crystal  space group  case  functional  remark  result
Ge3Si3N8  Pm  neutral N vacancy (site 7 of 8), 28-atom cell  PBE  -  theoretical widest gap near the Fermi level 0.839 eV; theoretical gap between filled and empty levels 0.000 eV
monoclinic Li2H2SeO5  #4  Hg_Li (site 1 of 2), 25% Hg doping  PBEsol  -  theoretical widest gap near the Fermi level 1.888 eV; theoretical gap between filled and empty levels 0.000 eV
monoclinic SnSi2O6  #5  Ga_Sn, 1 of 4 replaced  HSE06  -  theoretical widest gap near the Fermi level 4.495 eV; theoretical gap between filled and empty levels 0.000 eV; net spin moment of the cell 1 μB; largest spin moment on one atom 0.166 μB
trigonal Mg3Zn2CdO6  #157  Li_Zn, 1 of 6 replaced  r2SCAN  -  theoretical widest gap near the Fermi level 2.193 eV; theoretical gap between filled and empty levels 0.000 eV
monoclinic ordered Ge0.1Si0.9  #8  -  mBJ  doubtful: the k-points may have missed a band edge, or a crossing of bands  theoretical widest gap near the Fermi level 1.351 eV; theoretical gap between filled and empty levels 1.351 eV
InAl2N3  P63mc  O substituting for N (next to 1 Al and 3 In), 1 in 18  PBEsol  -  theoretical widest gap near the Fermi level 0.626 eV; theoretical gap between filled and empty levels 0.000 eV
monoclinic SnSe2O6  #14  N_O (site 2 of 3), 8.33% N doping  HSE06@PBE  doubtful  theoretical widest gap near the Fermi level 2.564 eV
P2-NaCoO2  P63/mmc  neutral Na vacancy, 32-atom cell  PBEsol  -  theoretical widest gap near the Fermi level 0.704 eV; theoretical gap between filled and empty levels 0.000 eV